First-principles data

1. BiGaMn6 (No. 187), [0001] axis strained uniaxially by +0.8%: PBE electronic density of states near the Fermi level (within about 0.2 eV) 0.892 states/eV per atom, spin polarization near the Fermi level -2.23 %, largest atomic spin magnetic moment 1.916 μB
2. CSi5N8 (No. 166): LDA (remark: doubtful: it includes the strain energy of another functional's geometry) ΔEf -0.81 eV atom⁻¹
3. dhcp Al (P63/mmc), +3% biaxial strain in the (0001) plane: PBEsol (remark: without LO-TO splitting) ω_max(Γ) 337 cm⁻¹
4. ZnB4Ge (No. 47), fixed ZnB4Sn cell: LDA electronic density of states near the Fermi level (within about 0.2 eV) 0.245 states/eV per atom
5. TaBiPb2O6 (No. 123), fixed Ba2BiTaO6 cell: RPBE calculated Eg 0.00 eV
6. PtFe (Pm-3m), on the lattice of CoFe: PBE largest atomic spin magnetic moment 2.469 μB [experimental value: unstrained PtFe (CuAuI type, P4/mmm): ordered moment = 2.8 μB (for Fe, 300 K, atomically ordered)]
7. Nb4TaZrN6 (No. 156), under 5 GPa pressure: PBE unit-cell parameter a 3.132 angstrom, unit-cell parameter c 15.28 angstrom, mass per unit volume 9.312 g/cm^3, mean NN distance 2.200 angstrom, shortest Zr–neighbor distance in the first coordination shell 2.254 angstrom, d_max from Zr to its first coordination shell 2.277 angstrom
8. Sn2TiZrSe8, sheet: HSE06 electron affinity (EA) 5.30 eV